Simulation summary

We ran DFT (r2SCAN) on CdMgO3Zn in Cmc2_1, orthorhombic (remark: doubtful: it includes the strain energy of another functional's geometry) and found that its E_f is -1.9 eV per atom. We ran DFT (r2SCAN) on Hf2N3V in P-3m1, trigonal (remark: doubtful) and found that its E_f is -1.6 eV per atom. When MgPtPdAl in F-43m is calculated with r²SCAN+SOC (remark: doubtful: it includes the strain energy of another functional's geometry), the E_f is -0.9 eV per atom. When Al6Co3Ir3Ta4 in Fmm2, orthorhombic is calculated with DFT (PBEsol), the E_f is -0.3 eV per atom. We ran DFT (PBEsol) on α-La2O9W2 and found that its E_f is -2.9 eV per atom. Measurements on it find a formation enthalpy of -3707 kJ/mol. When Al2Ir3Mn in P-3m1, trigonal is calculated with DFT (PBEsol), the E_f is -0.7 eV per atom. When Sb2SeTe2 in P2/m, monoclinic is calculated with PET-OMat-S+D3(BJ) (machine-learned potential), the E_f is -0.2 eV per atom. When Ag4Ni5 in C2/m, monoclinic is calculated with DFT (PBEsol), the E_f is 0.1 eV per atom. When Hf5ZrCu10 in I4mm is calculated with DFT (PBEsol), the E_f is -0.1 eV per atom. We ran DFT (r2SCAN) on Ca8As4BrClI2 in P2/m and found that its E_f is -1.8 eV per atom. We ran hybrid DFT (HSE06) on BaSr3S4 in P4/mmm and found that its E_f is -2.3 eV per atom. We ran DFT (PBEsol) on PoY in Fm-3m, cubic and found that its E_f is -1.0 eV per atom. When Ag3Pd2Pt in P-3m1, trigonal is calculated with hybrid DFT (HSE06), the E_f is -0.1 eV per atom. We ran SevenNet-l3i5 (machine-learned potential) on IrInO4 in P2/c and found that its E_f is -1.0 eV per atom. We ran SevenNet-0 (machine-learned potential) on CGe3Si6Sn2 in C2, monoclinic and found that its E_f is 0.2 eV per atom. When Hf4Pd in I4/mmm is calculated with DFT (PBEsol), the E_f is -0.3 eV per atom. We ran DFT (r2SCAN) on LaIrAs2 in R-3m and found that its E_f is -1.1 eV per atom. When InNiTiZn in F-43m, cubic is calculated with DFT (PBEsol), the E_f is -0.2 eV per atom. When PdAuIn2 in Fm-3m is calculated with DFT (r2SCAN), the E_f is -0.3 eV per atom. When IrMn4Pt3Sn4 in P-43m, cubic is calculated with optB88-vdW (remark: doubtful: it includes the strain energy of another functional's geometry), the E_f is -0.2 eV per atom. When Au2CaMg4 in P4_2/mnm, tetragonal is calculated with vdW-DF-cx (remark: doubtful: it includes the strain energy of another functional's geometry), the E_f is -0.5 eV per atom. When Au4CaPd2 in I4/mmm, tetragonal is calculated with DFT (PBEsol), the E_f is -0.4 eV per atom. We ran r²SCAN+D3(BJ) on NbS11SeTa3 in Pm, monoclinic and found that its E_f is -1.0 eV per atom. When Magnéli phase O11Ti6 in P-1, triclinic is calculated with BEEF-vdW (remark: doubtful: it includes the strain energy of another functional's geometry), the E_f is -3.0 eV per atom. In experiments on O11Ti6 (P-1), the formation enthalpy is -5248.1 kJ/mol (298 K). When Cd3MgN8Ti4 in P1, triclinic is calculated with optB88-vdW (remark: doubtful: it includes the strain energy of another functional's geometry), the E_f is -1.3 eV per atom. When AlBa2PPt6 in R-3m, rhombohedral is calculated with WC (remark: doubtful: it includes the strain energy of another functional's geometry), the E_f is -0.8 eV per atom. When Hf2Ta4SiGe3 in Amm2 is calculated with DFT (r2SCAN), the E_f is -0.5 eV per atom. When Mo2TaTiW2 in I4/mmm, tetragonal is calculated with DFT (LDA) (remark: doubtful: it includes the strain energy of another functional's geometry), the E_f is -0.1 eV per atom. We ran DFT (PBEsol) on CoTi4Zn3 in P4/mmm, tetragonal and found that its E_f is -0.3 eV per atom. We ran SevenNet-l3i5 (machine-learned potential) on Cr5Ir in P4/mmm, tetragonal and found that its E_f is 0.0 eV per atom. When AsCuFSr in P4/nmm, tetragonal is calculated with DFT (PBEsol), the E_f is -1.8 eV per atom. We ran r²SCAN+D3(BJ)-ATM on Cl2Cs2F4Rh in I4/mmm, tetragonal and found that its E_f is -2.2 eV per atom.